With rev-vdW-DF2, we obtain for Hdmap adsorbed on Al-terminated NiAl(100) (Hdmap: 1-dimethylamino-2-propanol) (remark: this method missed its lab check on binding energies) a harmonic free energy of adsorption at 10 Pa (200 °C) of -0.16 eV, a harmonic free energy of adsorption at 10 Pa (300 °C) of 0.13 eV and a harmonic free energy of adsorption at 10 Pa (400 °C) of 0.42 eV.
Calculations on O2 adsorbed on the Rh (100) facet with r2SCAN+rVV10//rev-vdW-DF2 (remark: the same calculation in rev-vdW-DF2 missed its lab check on binding energies) yield a harmonic free energy of adsorption at 10 Pa (200 °C) of -0.70 eV, a harmonic free energy of adsorption at 10 Pa (300 °C) of -0.46 eV and a harmonic free energy of adsorption at 10 Pa (400 °C) of -0.22 eV.
Calculations on N(CH3)3 adsorbed on Al/Ru-terminated RuAl(110) with optB88-vdW//rev-vdW-DF2 (remark: the same calculation in rev-vdW-DF2 missed its lab check on binding energies) yield a harmonic free energy of adsorption at 10 Pa (200 °C) of 0.14 eV, a harmonic free energy of adsorption at 10 Pa (300 °C) of 0.39 eV and a harmonic free energy of adsorption at 10 Pa (400 °C) of 0.64 eV.
Calculations on Al(iPr-amd)(CH3)2 adsorbate on the Al-terminated (10-11) surface of Ni2Al3 (iPr-amd: N,N'-diisopropylacetamidinate) with r2SCAN+rVV10//rev-vdW-DF2 (remark: the same calculation in rev-vdW-DF2 missed its lab check on binding energies; some starts fell apart, so it may be short-lived) yield a harmonic free energy of adsorption at 10 Pa (200 °C) of -0.14 eV, a harmonic free energy of adsorption at 10 Pa (300 °C) of 0.22 eV and a harmonic free energy of adsorption at 10 Pa (400 °C) of 0.58 eV.